Computed values

When Ca_Sr in SrAg4Zn (P3m1) (1-in-9 replacement) is calculated with DFT-PBEsol, the energy of substitution is 0.09 eV. When Sn_Ti (site 1 of 2) in Ti3C2O (C2/m) (1-in-18 replacement) is calculated with OFR2 (remark: doubtful: it includes the strain energy of another functional's geometry), the energy of substitution is 6.06 eV. We ran DFT-PBEsol on Sb_Si (next to 4 Ni, 2 Rh and 4 Si) in RhNiSi2 (P4mm) (1-in-16 replacement) and found that its energy of substitution is 1.47 eV. When S_O in B1 cadmium oxide (1-in-16 replacement) is calculated with BLYP (remark: doubtful: it includes the strain energy of another functional's geometry), the energy of substitution is 2.03 eV. When Bi substituting for Mg in MgCuSnS4 (Imma) (1 in 4) is calculated with DFT-HSE06 (remark: doubtful: it includes the strain energy of another functional's geometry), the energy of substitution is 0.70 eV. We ran OFR2 on Ag substituting for Ru in Ti2Ru (P4/mmm) (1 in 8) (remark: doubtful: it includes the strain energy of another functional's geometry) and found that its energy of substitution is 2.14 eV. We ran r2SCAN+D3(BJ)-ATM+SOC on Al_As in Ta4C2SbAs (P-6m2) (1-in-4 replacement) and found that its energy of substitution is 1.60 eV. We ran DFT-r2SCAN on In substituting for Ti in Ti2GaC MAX phase (P63/mmc) (1 in 16) and found that its energy of substitution is 3.44 eV. When As_N in ScZrN2 (R-3m) (1-in-14 replacement) is calculated with DFT-PBEsol, the energy of substitution is 4.56 eV. We ran r2SCAN+rVV10 on Ag substituting for Ti (6-fold site) in Ti2Ni (Fd-3m) (1 in 16) and found that its energy of substitution is 1.31 eV. We ran r2SCAN+rVV10 on O_C in Ti3AuC (Pm-3m) (1-in-8 replacement) (remark: doubtful) and found that its energy of substitution is -3.69 eV. When Se_P (site 2 of 2) in InGa2PAs2 (P3m1) (1-in-8 replacement) is calculated with DFT-HSE06 (remark: doubtful: it includes the strain energy of another functional's geometry), the energy of substitution is 0.41 eV.